Relaxed structures from a DFT study of these cases:
- a 2-atom In cluster on bare TiC(100)
- a single In adatom on bare TiC(100)
- a 3-atom In cluster on bare TiC(100)
- a 4-atom In cluster on bare TiC(100)
- a 5-atom In cluster on bare TiC(100)
- a 6-atom In cluster on bare TiC(100)

They can include metastable forms and reference structures, such as a clean host or a free molecule. Learned potentials proposed many of the starting structures, and made any amorphous part.

A slab (C52InTi52), relaxed in r2SCAN+rVV10 with the first 52 atoms held:
105
Lattice="11.0156 0 0 0 11.0156 0 0 0 25" pbc="T T F"
C 0 0 2
Ti 2.118 0.424 2
C 4.237 0.847 2
Ti 6.355 1.271 2
C 8.474 1.695 2
Ti 10.592 2.118 2
C 1.695 2.542 2
Ti 3.813 2.966 2
C 5.932 3.389 2
Ti 8.05 3.813 2
C 10.168 4.237 2
Ti 1.271 4.66 2
C 3.389 5.084 2
Ti 5.508 5.508 2
C 7.626 5.932 2
Ti 9.745 6.355 2
C 0.847 6.779 2
Ti 2.966 7.202 2
C 5.084 7.626 2
Ti 7.202 8.05 2
C 9.321 8.474 2
Ti 0.424 8.897 2
C 2.542 9.321 2
Ti 4.66 9.745 2
C 6.779 10.168 2
Ti 8.897 10.592 2
Ti 0 0 4.16
C 2.118 0.424 4.16
Ti 4.237 0.847 4.16
C 6.355 1.271 4.16
Ti 8.474 1.695 4.16
C 10.592 2.118 4.16
Ti 1.695 2.542 4.16
C 3.813 2.966 4.16
Ti 5.932 3.389 4.16
C 8.05 3.813 4.16
Ti 10.168 4.237 4.16
C 1.271 4.66 4.16
Ti 3.389 5.084 4.16
C 5.508 5.508 4.16
Ti 7.626 5.932 4.16
C 9.745 6.355 4.16
Ti 0.847 6.779 4.16
C 2.966 7.202 4.16
Ti 5.084 7.626 4.16
C 7.202 8.05 4.16
Ti 9.321 8.474 4.16
C 0.424 8.897 4.16
Ti 2.542 9.321 4.16
C 4.66 9.745 4.16
Ti 6.779 10.168 4.16
C 8.897 10.592 4.16
C 0.003 0.001 6.326
Ti 2.118 0.424 6.285
C 4.234 0.847 6.326
Ti 6.36 1.273 6.294
C 8.473 1.695 6.321
Ti 10.589 2.119 6.297
C 1.695 2.539 6.326
Ti 3.814 2.969 6.297
C 5.931 3.39 6.32
Ti 8.049 3.814 6.297
C 10.168 4.237 6.32
Ti 1.269 4.665 6.294
C 3.389 5.085 6.321
Ti 5.509 5.508 6.297
C 7.626 5.932 6.319
Ti 9.743 6.355 6.297
C 0.847 6.778 6.321
Ti 2.967 7.198 6.294
C 5.085 7.626 6.32
Ti 7.203 8.049 6.297
C 9.321 8.473 6.32
Ti 0.423 8.894 6.297
C 2.542 9.324 6.326
Ti 4.663 9.743 6.297
C 6.78 10.168 6.321
Ti 8.892 10.59 6.294
Ti 4.262 0.853 8.386
Ti 8.47 1.697 8.399
Ti 1.689 2.567 8.386
Ti 5.935 3.394 8.398
Ti 10.164 4.24 8.398
Ti 3.392 5.088 8.399
Ti 7.626 5.931 8.399
Ti 0.845 6.775 8.399
Ti 5.088 7.623 8.398
Ti 9.318 8.469 8.398
Ti 2.547 9.296 8.387
Ti 6.783 10.166 8.399
Ti 10.991 11.01 8.386
C 6.355 1.271 8.5
C 10.585 2.124 8.505
C 3.818 2.973 8.505
C 8.049 3.815 8.502
C 1.271 4.66 8.5
C 5.51 5.508 8.502
C 9.743 6.355 8.502
C 2.966 7.202 8.5
C 7.203 8.048 8.502
C 0.418 8.89 8.504
C 4.668 9.739 8.504
C 8.897 10.592 8.5
C 2.118 0.423 8.586
In 2.117 0.43 10.922

A slab (C52InTi52), relaxed in RPBE with the first 52 atoms held:
105
Lattice="11.0156 0 0 0 11.0156 0 0 0 25" pbc="T T F"
C 0 0 2
Ti 2.118 0.424 2
C 4.237 0.847 2
Ti 6.355 1.271 2
C 8.474 1.695 2
Ti 10.592 2.118 2
C 1.695 2.542 2
Ti 3.813 2.966 2
C 5.932 3.389 2
Ti 8.05 3.813 2
C 10.168 4.237 2
Ti 1.271 4.66 2
C 3.389 5.084 2
Ti 5.508 5.508 2
C 7.626 5.932 2
Ti 9.745 6.355 2
C 0.847 6.779 2
Ti 2.966 7.202 2
C 5.084 7.626 2
Ti 7.202 8.05 2
C 9.321 8.474 2
Ti 0.424 8.897 2
C 2.542 9.321 2
Ti 4.66 9.745 2
C 6.779 10.168 2
Ti 8.897 10.592 2
Ti 0 0 4.16
C 2.118 0.424 4.16
Ti 4.237 0.847 4.16
C 6.355 1.271 4.16
Ti 8.474 1.695 4.16
C 10.592 2.118 4.16
Ti 1.695 2.542 4.16
C 3.813 2.966 4.16
Ti 5.932 3.389 4.16
C 8.05 3.813 4.16
Ti 10.168 4.237 4.16
C 1.271 4.66 4.16
Ti 3.389 5.084 4.16
C 5.508 5.508 4.16
Ti 7.626 5.932 4.16
C 9.745 6.355 4.16
Ti 0.847 6.779 4.16
C 2.966 7.202 4.16
Ti 5.084 7.626 4.16
C 7.202 8.05 4.16
Ti 9.321 8.474 4.16
C 0.424 8.897 4.16
Ti 2.542 9.321 4.16
C 4.66 9.745 4.16
Ti 6.779 10.168 4.16
C 8.897 10.592 4.16
Ti 2.118 0.424 6.309
Ti 6.359 1.272 6.32
C 8.473 1.695 6.35
Ti 10.59 2.119 6.323
Ti 3.814 2.968 6.323
C 5.931 3.39 6.348
Ti 8.05 3.814 6.322
C 10.168 4.237 6.348
Ti 1.27 4.665 6.32
C 3.389 5.085 6.35
Ti 5.509 5.508 6.322
C 7.626 5.932 6.347
Ti 9.743 6.355 6.322
C 0.847 6.778 6.35
Ti 2.967 7.198 6.32
C 5.085 7.626 6.348
Ti 7.203 8.049 6.322
C 9.321 8.473 6.348
Ti 0.423 8.895 6.323
Ti 4.662 9.744 6.323
C 6.78 10.168 6.35
Ti 8.893 10.591 6.32
C 0.004 0.001 6.357
C 4.233 0.847 6.357
C 1.696 2.538 6.357
C 2.541 9.325 6.357
Ti 4.259 0.852 8.443
Ti 1.69 2.564 8.443
Ti 2.546 9.299 8.443
Ti 10.993 11.011 8.443
Ti 8.47 1.697 8.452
Ti 5.935 3.393 8.45
Ti 10.165 4.24 8.45
Ti 3.392 5.088 8.452
Ti 7.626 5.931 8.452
Ti 0.845 6.775 8.452
Ti 5.088 7.623 8.45
Ti 9.317 8.47 8.45
Ti 6.782 10.166 8.452
C 6.355 1.271 8.574
C 10.584 2.124 8.577
C 3.819 2.974 8.577
C 8.049 3.815 8.575
C 1.271 4.66 8.574
C 5.51 5.509 8.575
C 9.743 6.354 8.575
C 2.966 7.203 8.574
C 7.203 8.048 8.575
C 0.418 8.889 8.577
C 4.669 9.739 8.577
C 8.898 10.592 8.574
C 2.118 0.424 8.684
In 2.119 0.424 11.101

A slab (C52InTi52), relaxed in PBEsol with the first 52 atoms held:
105
Lattice="11.0156 0 0 0 11.0156 0 0 0 25" pbc="T T F"
C 0 0 2
Ti 2.118 0.424 2
C 4.237 0.847 2
Ti 6.355 1.271 2
C 8.474 1.695 2
Ti 10.592 2.118 2
C 1.695 2.542 2
Ti 3.813 2.966 2
C 5.932 3.389 2
Ti 8.05 3.813 2
C 10.168 4.237 2
Ti 1.271 4.66 2
C 3.389 5.084 2
Ti 5.508 5.508 2
C 7.626 5.932 2
Ti 9.745 6.355 2
C 0.847 6.779 2
Ti 2.966 7.202 2
C 5.084 7.626 2
Ti 7.202 8.05 2
C 9.321 8.474 2
Ti 0.424 8.897 2
C 2.542 9.321 2
Ti 4.66 9.745 2
C 6.779 10.168 2
Ti 8.897 10.592 2
Ti 0 0 4.16
C 2.118 0.424 4.16
Ti 4.237 0.847 4.16
C 6.355 1.271 4.16
Ti 8.474 1.695 4.16
C 10.592 2.118 4.16
Ti 1.695 2.542 4.16
C 3.813 2.966 4.16
Ti 5.932 3.389 4.16
C 8.05 3.813 4.16
Ti 10.168 4.237 4.16
C 1.271 4.66 4.16
Ti 3.389 5.084 4.16
C 5.508 5.508 4.16
Ti 7.626 5.932 4.16
C 9.745 6.355 4.16
Ti 0.847 6.779 4.16
C 2.966 7.202 4.16
Ti 5.084 7.626 4.16
C 7.202 8.05 4.16
Ti 9.321 8.474 4.16
C 0.424 8.897 4.16
Ti 2.542 9.321 4.16
C 4.66 9.745 4.16
Ti 6.779 10.168 4.16
C 8.897 10.592 4.16
C 0.002 0 6.3
Ti 2.118 0.424 6.266
C 4.235 0.847 6.3
Ti 6.359 1.272 6.272
C 8.473 1.695 6.296
Ti 10.589 2.12 6.275
C 1.695 2.54 6.3
Ti 3.814 2.969 6.275
C 5.931 3.39 6.295
Ti 8.05 3.814 6.274
C 10.168 4.237 6.295
Ti 1.27 4.665 6.272
C 3.389 5.085 6.296
Ti 5.509 5.508 6.274
C 7.626 5.932 6.293
Ti 9.743 6.355 6.274
C 0.847 6.778 6.296
Ti 2.967 7.198 6.272
C 5.085 7.626 6.295
Ti 7.203 8.049 6.274
C 9.321 8.473 6.295
Ti 0.422 8.894 6.275
C 2.542 9.323 6.3
Ti 4.663 9.743 6.275
C 6.779 10.168 6.296
Ti 8.893 10.591 6.272
Ti 4.26 0.852 8.345
Ti 1.69 2.565 8.345
Ti 2.547 9.298 8.345
Ti 10.993 11.011 8.345
Ti 8.47 1.697 8.355
Ti 5.935 3.393 8.353
Ti 10.165 4.24 8.353
Ti 3.392 5.088 8.355
Ti 7.626 5.931 8.354
Ti 0.845 6.775 8.355
Ti 5.088 7.622 8.353
Ti 9.317 8.47 8.353
Ti 6.782 10.166 8.355
C 2.118 0.423 8.522
C 6.356 1.272 8.462
C 10.584 2.124 8.468
C 3.819 2.973 8.468
C 8.049 3.815 8.464
C 1.27 4.661 8.462
C 5.51 5.509 8.464
C 9.743 6.354 8.464
C 2.966 7.202 8.462
C 7.203 8.048 8.464
C 0.418 8.89 8.468
C 4.668 9.739 8.468
C 8.896 10.591 8.462
In 2.117 0.427 10.859

A slab (C52In2Ti52), relaxed in r2SCAN+rVV10 with the first 52 atoms held:
106
Lattice="11.0156 0 0 0 11.0156 0 0 0 25" pbc="T T F"
C 0 0 2
Ti 2.118 0.424 2
C 4.237 0.847 2
Ti 6.355 1.271 2
C 8.474 1.695 2
Ti 10.592 2.118 2
C 1.695 2.542 2
Ti 3.813 2.966 2
C 5.932 3.389 2
Ti 8.05 3.813 2
C 10.168 4.237 2
Ti 1.271 4.66 2
C 3.389 5.084 2
Ti 5.508 5.508 2
C 7.626 5.932 2
Ti 9.745 6.355 2
C 0.847 6.779 2
Ti 2.966 7.202 2
C 5.084 7.626 2
Ti 7.202 8.05 2
C 9.321 8.474 2
Ti 0.424 8.897 2
C 2.542 9.321 2
Ti 4.66 9.745 2
C 6.779 10.168 2
Ti 8.897 10.592 2
Ti 0 0 4.16
C 2.118 0.424 4.16
Ti 4.237 0.847 4.16
C 6.355 1.271 4.16
Ti 8.474 1.695 4.16
C 10.592 2.118 4.16
Ti 1.695 2.542 4.16
C 3.813 2.966 4.16
Ti 5.932 3.389 4.16
C 8.05 3.813 4.16
Ti 10.168 4.237 4.16
C 1.271 4.66 4.16
Ti 3.389 5.084 4.16
C 5.508 5.508 4.16
Ti 7.626 5.932 4.16
C 9.745 6.355 4.16
Ti 0.847 6.779 4.16
C 2.966 7.202 4.16
Ti 5.084 7.626 4.16
C 7.202 8.05 4.16
Ti 9.321 8.474 4.16
C 0.424 8.897 4.16
Ti 2.542 9.321 4.16
C 4.66 9.745 4.16
Ti 6.779 10.168 4.16
C 8.897 10.592 4.16
C 0.001 0.002 6.326
Ti 2.116 0.426 6.294
C 4.235 0.846 6.332
Ti 6.36 1.274 6.295
C 8.471 1.694 6.32
Ti 10.59 2.12 6.296
C 1.693 2.541 6.325
Ti 3.813 2.971 6.295
C 5.931 3.389 6.321
Ti 8.05 3.815 6.295
C 10.167 4.238 6.318
Ti 1.269 4.664 6.295
C 3.389 5.084 6.322
Ti 5.51 5.504 6.295
C 7.627 5.93 6.318
Ti 9.745 6.353 6.295
C 0.848 6.779 6.321
Ti 2.966 7.197 6.295
C 5.086 7.627 6.324
Ti 7.205 8.048 6.296
C 9.323 8.474 6.32
Ti 0.419 8.895 6.295
C 2.543 9.323 6.332
Ti 4.663 9.743 6.294
C 6.778 10.167 6.326
Ti 8.897 10.592 6.293
Ti 10.99 0.001 8.394
Ti 4.255 0.872 8.384
Ti 8.473 1.7 8.397
Ti 1.683 2.568 8.391
Ti 5.937 3.396 8.399
Ti 10.163 4.24 8.397
Ti 3.389 5.084 8.401
Ti 7.631 5.928 8.397
Ti 0.842 6.772 8.399
Ti 5.096 7.601 8.391
Ti 9.322 8.468 8.397
Ti 2.523 9.296 8.384
Ti 6.805 10.167 8.393
C 6.358 1.275 8.5
C 10.578 2.128 8.497
C 3.814 2.97 8.504
C 8.05 3.815 8.501
C 1.268 4.661 8.5
C 5.51 5.507 8.5
C 9.745 6.354 8.501
C 2.964 7.198 8.504
C 7.216 8.04 8.497
C 0.421 8.893 8.5
C 8.897 10.592 8.498
C 2.105 0.429 8.557
C 4.674 9.739 8.556
In 2.085 0.533 10.893
In 4.701 9.644 10.893

A slab (C52In2Ti52), relaxed in r2SCAN+rVV10 with the first 52 atoms held:
106
Lattice="11.0156 0 0 0 11.0156 0 0 0 25" pbc="T T F"
C 0 0 2
Ti 2.118 0.424 2
C 4.237 0.847 2
Ti 6.355 1.271 2
C 8.474 1.695 2
Ti 10.592 2.118 2
C 1.695 2.542 2
Ti 3.813 2.966 2
C 5.932 3.389 2
Ti 8.05 3.813 2
C 10.168 4.237 2
Ti 1.271 4.66 2
C 3.389 5.084 2
Ti 5.508 5.508 2
C 7.626 5.932 2
Ti 9.745 6.355 2
C 0.847 6.779 2
Ti 2.966 7.202 2
C 5.084 7.626 2
Ti 7.202 8.05 2
C 9.321 8.474 2
Ti 0.424 8.897 2
C 2.542 9.321 2
Ti 4.66 9.745 2
C 6.779 10.168 2
Ti 8.897 10.592 2
Ti 0 0 4.16
C 2.118 0.424 4.16
Ti 4.237 0.847 4.16
C 6.355 1.271 4.16
Ti 8.474 1.695 4.16
C 10.592 2.118 4.16
Ti 1.695 2.542 4.16
C 3.813 2.966 4.16
Ti 5.932 3.389 4.16
C 8.05 3.813 4.16
Ti 10.168 4.237 4.16
C 1.271 4.66 4.16
Ti 3.389 5.084 4.16
C 5.508 5.508 4.16
Ti 7.626 5.932 4.16
C 9.745 6.355 4.16
Ti 0.847 6.779 4.16
C 2.966 7.202 4.16
Ti 5.084 7.626 4.16
C 7.202 8.05 4.16
Ti 9.321 8.474 4.16
C 0.424 8.897 4.16
Ti 2.542 9.321 4.16
C 4.66 9.745 4.16
Ti 6.779 10.168 4.16
C 8.897 10.592 4.16
C 0.002 -0.001 6.332
Ti 2.121 0.426 6.294
C 4.236 0.849 6.325
Ti 6.359 1.273 6.295
C 8.473 1.694 6.322
Ti 10.589 2.125 6.295
C 1.696 2.542 6.326
Ti 3.815 2.968 6.296
C 5.933 3.391 6.318
Ti 8.048 3.813 6.295
C 10.168 4.235 6.319
Ti 1.271 4.66 6.293
C 3.389 5.086 6.32
Ti 5.51 5.508 6.295
C 7.625 5.93 6.318
Ti 9.742 6.353 6.296
C 0.846 6.779 6.326
Ti 2.968 7.196 6.294
C 5.084 7.627 6.322
Ti 7.198 8.048 6.295
C 9.322 8.472 6.325
Ti 0.421 8.895 6.294
C 2.54 9.322 6.331
Ti 4.664 9.745 6.295
C 6.779 10.168 6.324
Ti 8.893 10.592 6.295
Ti 10.995 0.024 8.384
Ti 4.263 0.86 8.392
Ti 8.468 1.702 8.399
Ti 1.696 2.567 8.393
Ti 5.934 3.395 8.397
Ti 10.163 4.237 8.397
Ti 3.395 5.084 8.397
Ti 7.623 5.926 8.396
Ti 0.846 6.754 8.393
Ti 5.09 7.619 8.399
Ti 9.294 8.461 8.392
Ti 2.563 9.297 8.383
Ti 6.779 10.168 8.401
C 6.355 1.274 8.498
C 10.586 2.121 8.498
C 3.822 2.981 8.497
C 8.048 3.812 8.501
C 1.27 4.66 8.501
C 5.51 5.509 8.501
C 9.735 6.34 8.497
C 2.97 7.199 8.497
C 7.203 8.047 8.499
C 4.663 9.743 8.508
C 8.893 10.594 8.508
C 2.117 0.442 8.557
C 0.424 8.879 8.556
In 2.363 0.349 10.887
In 0.201 8.964 10.887

A slab (C52In2Ti52), relaxed in r2SCAN+rVV10 with the first 52 atoms held:
106
Lattice="11.0156 0 0 0 11.0156 0 0 0 25" pbc="T T F"
C 0 0 2
Ti 2.118 0.424 2
C 4.237 0.847 2
Ti 6.355 1.271 2
C 8.474 1.695 2
Ti 10.592 2.118 2
C 1.695 2.542 2
Ti 3.813 2.966 2
C 5.932 3.389 2
Ti 8.05 3.813 2
C 10.168 4.237 2
Ti 1.271 4.66 2
C 3.389 5.084 2
Ti 5.508 5.508 2
C 7.626 5.932 2
Ti 9.745 6.355 2
C 0.847 6.779 2
Ti 2.966 7.202 2
C 5.084 7.626 2
Ti 7.202 8.05 2
C 9.321 8.474 2
Ti 0.424 8.897 2
C 2.542 9.321 2
Ti 4.66 9.745 2
C 6.779 10.168 2
Ti 8.897 10.592 2
Ti 0 0 4.16
C 2.118 0.424 4.16
Ti 4.237 0.847 4.16
C 6.355 1.271 4.16
Ti 8.474 1.695 4.16
C 10.592 2.118 4.16
Ti 1.695 2.542 4.16
C 3.813 2.966 4.16
Ti 5.932 3.389 4.16
C 8.05 3.813 4.16
Ti 10.168 4.237 4.16
C 1.271 4.66 4.16
Ti 3.389 5.084 4.16
C 5.508 5.508 4.16
Ti 7.626 5.932 4.16
C 9.745 6.355 4.16
Ti 0.847 6.779 4.16
C 2.966 7.202 4.16
Ti 5.084 7.626 4.16
C 7.202 8.05 4.16
Ti 9.321 8.474 4.16
C 0.424 8.897 4.16
Ti 2.542 9.321 4.16
C 4.66 9.745 4.16
Ti 6.779 10.168 4.16
C 8.897 10.592 4.16
C 0.001 0.001 6.326
Ti 2.121 0.421 6.295
C 4.239 0.848 6.319
Ti 6.349 1.268 6.294
C 8.474 1.697 6.331
Ti 10.594 2.116 6.294
C 1.695 2.54 6.326
Ti 3.813 2.966 6.293
C 5.932 3.391 6.326
Ti 8.048 3.816 6.294
C 10.168 4.235 6.331
Ti 1.278 4.663 6.294
C 3.388 5.084 6.319
Ti 5.506 5.51 6.295
C 7.625 5.931 6.326
Ti 9.744 6.359 6.295
C 0.846 6.779 6.322
Ti 2.966 7.204 6.295
C 5.083 7.627 6.318
Ti 7.201 8.054 6.296
C 9.321 8.474 6.325
Ti 0.426 8.893 6.296
C 2.543 9.319 6.318
Ti 4.66 9.743 6.295
C 6.78 10.168 6.322
Ti 8.898 10.588 6.295
Ti 4.237 0.842 8.396
Ti 8.447 1.676 8.383
Ti 1.72 2.541 8.393
Ti 5.907 3.39 8.393
Ti 10.194 4.255 8.383
Ti 3.39 5.089 8.396
Ti 7.613 5.958 8.393
Ti 0.855 6.784 8.399
Ti 5.079 7.629 8.396
Ti 9.321 8.473 8.403
Ti 2.547 9.317 8.396
Ti 6.771 10.163 8.4
Ti 0.013 10.989 8.393
C 2.134 0.415 8.497
C 6.351 1.266 8.496
C 3.813 2.966 8.5
C 1.275 4.666 8.496
C 5.493 5.517 8.496
C 9.746 6.358 8.51
C 2.965 7.205 8.501
C 7.2 8.05 8.498
C 0.427 8.897 8.499
C 4.662 9.743 8.501
C 8.895 10.589 8.51
C 10.612 2.122 8.556
C 8.03 3.81 8.557
In 10.479 1.842 10.881
In 8.167 4.09 10.883

A slab (C52In2Ti52), relaxed in RPBE with the first 52 atoms held:
106
Lattice="11.0156 0 0 0 11.0156 0 0 0 25" pbc="T T F"
C 0 0 2
Ti 2.118 0.424 2
C 4.237 0.847 2
Ti 6.355 1.271 2
C 8.474 1.695 2
Ti 10.592 2.118 2
C 1.695 2.542 2
Ti 3.813 2.966 2
C 5.932 3.389 2
Ti 8.05 3.813 2
C 10.168 4.237 2
Ti 1.271 4.66 2
C 3.389 5.084 2
Ti 5.508 5.508 2
C 7.626 5.932 2
Ti 9.745 6.355 2
C 0.847 6.779 2
Ti 2.966 7.202 2
C 5.084 7.626 2
Ti 7.202 8.05 2
C 9.321 8.474 2
Ti 0.424 8.897 2
C 2.542 9.321 2
Ti 4.66 9.745 2
C 6.779 10.168 2
Ti 8.897 10.592 2
Ti 0 0 4.16
C 2.118 0.424 4.16
Ti 4.237 0.847 4.16
C 6.355 1.271 4.16
Ti 8.474 1.695 4.16
C 10.592 2.118 4.16
Ti 1.695 2.542 4.16
C 3.813 2.966 4.16
Ti 5.932 3.389 4.16
C 8.05 3.813 4.16
Ti 10.168 4.237 4.16
C 1.271 4.66 4.16
Ti 3.389 5.084 4.16
C 5.508 5.508 4.16
Ti 7.626 5.932 4.16
C 9.745 6.355 4.16
Ti 0.847 6.779 4.16
C 2.966 7.202 4.16
Ti 5.084 7.626 4.16
C 7.202 8.05 4.16
Ti 9.321 8.474 4.16
C 0.424 8.897 4.16
Ti 2.542 9.321 4.16
C 4.66 9.745 4.16
Ti 6.779 10.168 4.16
C 8.897 10.592 4.16
Ti 2.12 0.421 6.321
C 4.238 0.847 6.346
Ti 6.35 1.269 6.321
Ti 10.593 2.116 6.32
Ti 3.813 2.966 6.319
Ti 8.049 3.816 6.32
Ti 1.276 4.662 6.321
C 3.388 5.084 6.346
Ti 5.506 5.51 6.321
Ti 9.745 6.357 6.321
C 0.847 6.779 6.348
Ti 2.966 7.204 6.319
C 5.083 7.627 6.345
Ti 7.201 8.054 6.321
Ti 0.425 8.893 6.321
C 2.543 9.32 6.345
Ti 4.66 9.743 6.319
C 6.779 10.168 6.348
Ti 8.897 10.59 6.322
C 0.001 0.001 6.355
C 8.475 1.697 6.364
C 1.694 2.54 6.355
C 5.932 3.391 6.355
C 10.167 4.234 6.364
C 7.625 5.93 6.355
C 9.321 8.474 6.351
Ti 4.237 0.843 8.448
Ti 8.45 1.677 8.444
Ti 1.718 2.541 8.447
Ti 5.908 3.39 8.447
Ti 10.191 4.254 8.445
Ti 3.389 5.089 8.448
Ti 7.614 5.957 8.447
Ti 5.079 7.63 8.448
Ti 2.547 9.317 8.448
Ti 0.012 10.99 8.447
Ti 0.855 6.783 8.45
Ti 9.321 8.473 8.453
Ti 6.771 10.164 8.45
C 2.134 0.414 8.571
C 6.35 1.264 8.568
C 10.614 2.12 8.638
C 3.813 2.966 8.576
C 8.027 3.812 8.638
C 1.276 4.668 8.568
C 5.492 5.518 8.57
C 9.748 6.361 8.584
C 2.965 7.205 8.575
C 7.199 8.051 8.571
C 0.427 8.896 8.571
C 4.661 9.743 8.575
C 8.894 10.586 8.585
In 10.508 1.817 11.045
In 8.136 4.115 11.044

A slab (C52In2Ti52), relaxed in PBEsol with the first 52 atoms held:
106
Lattice="11.0156 0 0 0 11.0156 0 0 0 25" pbc="T T F"
C 0 0 2
Ti 2.118 0.424 2
C 4.237 0.847 2
Ti 6.355 1.271 2
C 8.474 1.695 2
Ti 10.592 2.118 2
C 1.695 2.542 2
Ti 3.813 2.966 2
C 5.932 3.389 2
Ti 8.05 3.813 2
C 10.168 4.237 2
Ti 1.271 4.66 2
C 3.389 5.084 2
Ti 5.508 5.508 2
C 7.626 5.932 2
Ti 9.745 6.355 2
C 0.847 6.779 2
Ti 2.966 7.202 2
C 5.084 7.626 2
Ti 7.202 8.05 2
C 9.321 8.474 2
Ti 0.424 8.897 2
C 2.542 9.321 2
Ti 4.66 9.745 2
C 6.779 10.168 2
Ti 8.897 10.592 2
Ti 0 0 4.16
C 2.118 0.424 4.16
Ti 4.237 0.847 4.16
C 6.355 1.271 4.16
Ti 8.474 1.695 4.16
C 10.592 2.118 4.16
Ti 1.695 2.542 4.16
C 3.813 2.966 4.16
Ti 5.932 3.389 4.16
C 8.05 3.813 4.16
Ti 10.168 4.237 4.16
C 1.271 4.66 4.16
Ti 3.389 5.084 4.16
C 5.508 5.508 4.16
Ti 7.626 5.932 4.16
C 9.745 6.355 4.16
Ti 0.847 6.779 4.16
C 2.966 7.202 4.16
Ti 5.084 7.626 4.16
C 7.202 8.05 4.16
Ti 9.321 8.474 4.16
C 0.424 8.897 4.16
Ti 2.542 9.321 4.16
C 4.66 9.745 4.16
Ti 6.779 10.168 4.16
C 8.897 10.592 4.16
C 0.002 0 6.3
Ti 2.12 0.421 6.274
C 4.238 0.847 6.294
Ti 6.348 1.269 6.272
C 8.473 1.695 6.304
Ti 10.594 2.115 6.274
C 1.695 2.54 6.3
Ti 3.813 2.966 6.271
C 5.931 3.391 6.3
Ti 8.048 3.817 6.274
C 10.169 4.236 6.304
Ti 1.278 4.662 6.272
C 3.388 5.084 6.294
Ti 5.506 5.51 6.274
C 7.625 5.931 6.3
Ti 9.744 6.359 6.274
C 0.847 6.779 6.296
Ti 2.966 7.204 6.272
C 5.083 7.627 6.293
Ti 7.2 8.054 6.274
C 9.321 8.474 6.299
Ti 0.426 8.893 6.274
C 2.543 9.32 6.293
Ti 4.66 9.743 6.272
C 6.779 10.168 6.296
Ti 8.898 10.588 6.274
Ti 8.448 1.677 8.341
Ti 10.194 4.255 8.341
Ti 4.237 0.843 8.353
Ti 1.716 2.541 8.352
Ti 5.91 3.391 8.352
Ti 3.39 5.088 8.353
Ti 7.614 5.955 8.353
Ti 0.855 6.784 8.354
Ti 5.08 7.63 8.353
Ti 9.321 8.473 8.359
Ti 2.547 9.317 8.353
Ti 6.771 10.164 8.354
Ti 0.012 10.992 8.353
C 2.133 0.415 8.461
C 6.349 1.264 8.458
C 10.613 2.124 8.502
C 3.813 2.966 8.463
C 8.029 3.808 8.503
C 1.277 4.667 8.458
C 5.494 5.517 8.461
C 9.747 6.359 8.473
C 2.966 7.205 8.463
C 7.199 8.05 8.461
C 0.427 8.897 8.462
C 4.66 9.742 8.464
C 8.895 10.588 8.473
In 10.436 1.831 10.824
In 8.207 4.1 10.825

A slab (C52In3Ti52), relaxed in r2SCAN+rVV10 with the first 52 atoms held:
107
Lattice="11.0156 0 0 0 11.0156 0 0 0 25" pbc="T T F"
C 0 0 2
Ti 2.118 0.424 2
C 4.237 0.847 2
Ti 6.355 1.271 2
C 8.474 1.695 2
Ti 10.592 2.118 2
C 1.695 2.542 2
Ti 3.813 2.966 2
C 5.932 3.389 2
Ti 8.05 3.813 2
C 10.168 4.237 2
Ti 1.271 4.66 2
C 3.389 5.084 2
Ti 5.508 5.508 2
C 7.626 5.932 2
Ti 9.745 6.355 2
C 0.847 6.779 2
Ti 2.966 7.202 2
C 5.084 7.626 2
Ti 7.202 8.05 2
C 9.321 8.474 2
Ti 0.424 8.897 2
C 2.542 9.321 2
Ti 4.66 9.745 2
C 6.779 10.168 2
Ti 8.897 10.592 2
Ti 0 0 4.16
C 2.118 0.424 4.16
Ti 4.237 0.847 4.16
C 6.355 1.271 4.16
Ti 8.474 1.695 4.16
C 10.592 2.118 4.16
Ti 1.695 2.542 4.16
C 3.813 2.966 4.16
Ti 5.932 3.389 4.16
C 8.05 3.813 4.16
Ti 10.168 4.237 4.16
C 1.271 4.66 4.16
Ti 3.389 5.084 4.16
C 5.508 5.508 4.16
Ti 7.626 5.932 4.16
C 9.745 6.355 4.16
Ti 0.847 6.779 4.16
C 2.966 7.202 4.16
Ti 5.084 7.626 4.16
C 7.202 8.05 4.16
Ti 9.321 8.474 4.16
C 0.424 8.897 4.16
Ti 2.542 9.321 4.16
C 4.66 9.745 4.16
Ti 6.779 10.168 4.16
C 8.897 10.592 4.16
C 11.014 -0.001 6.328
Ti 2.12 0.42 6.302
C 4.242 0.843 6.329
Ti 6.359 1.279 6.291
C 8.476 1.7 6.318
Ti 10.596 2.121 6.296
C 1.695 2.537 6.317
Ti 3.813 2.959 6.299
C 5.931 3.389 6.332
Ti 8.05 3.82 6.3
C 10.168 4.242 6.317
Ti 1.267 4.658 6.295
C 3.387 5.079 6.318
Ti 5.504 5.5 6.291
C 7.621 5.936 6.329
Ti 9.742 6.359 6.302
C 0.848 6.78 6.327
Ti 2.958 7.194 6.292
C 5.081 7.622 6.304
Ti 7.208 8.047 6.287
C 9.318 8.478 6.331
Ti 0.424 8.897 6.306
C 2.545 9.317 6.331
Ti 4.655 9.747 6.287
C 6.782 10.173 6.304
Ti 8.905 10.6 6.292
Ti 5.076 7.615 8.337
Ti 6.786 10.179 8.337
Ti 0.009 0.005 8.409
Ti 4.239 0.847 8.411
Ti 8.496 1.728 8.397
Ti 1.691 2.534 8.396
Ti 5.931 3.389 8.413
Ti 10.172 4.244 8.396
Ti 3.366 5.05 8.397
Ti 7.624 5.932 8.411
Ti 0.839 6.773 8.409
Ti 9.323 8.478 8.412
Ti 2.54 9.316 8.412
C 2.12 0.419 8.509
C 6.365 1.275 8.545
C 10.603 2.128 8.491
C 3.81 2.95 8.496
C 8.053 3.828 8.496
C 1.26 4.651 8.491
C 5.498 5.503 8.545
C 9.743 6.359 8.509
C 2.964 7.19 8.545
C 7.193 8.059 8.534
C 0.424 8.897 8.508
C 4.67 9.736 8.534
C 8.899 10.604 8.545
In 5.933 8.897 10.743
In 7.689 0.487 10.887
In 4.183 6.288 10.887
